Formula	Space group	Functional	Calculated E_g [eV]
Ga2AlV3O12	P-1	r²SCAN	2.29